Calculated properties

Ruddlesden-Popper BaLa2Fe2O7; r2SCAN meta-GGA; largest local spin magnetic moment μ_spin 3.950 Bohr magnetons